compound, space group, case, functional, CBM effective mass [m0]
Zn4Sn2SiGeN8, P1, -1% biaxial strain in the (001) plane, PBE, 0.15